{"compound": "BaCaCu", "space_group": "I4mm", "method": "PBEsol+SOC", "density of states within about 0.2 eV of the Fermi level [states/eV per atom]": 1.054, "mean Fermi velocity [10⁵ m/s]": 3.322}
{"compound": "AuBaP", "space_group": "I4₁md", "system": "constrained to the BaAgP lattice", "method": "r2SCAN meta-GGA", "density of states within about 0.2 eV of the Fermi level [states/eV per atom]": 0.039}
{"compound": "V4CuZn", "space_group": "P4/mmm", "method": "LDA (VWN)", "density of states within about 0.2 eV of the Fermi level [states/eV per atom]": 0.867}
{"compound": "Nb₃Ti", "space_group": "Fm-3m", "method": "HSE06 hybrid DFT", "density of states within about 0.2 eV of the Fermi level [states/eV per atom]": 1.424, "mean Fermi velocity [10⁵ m/s]": 5.020}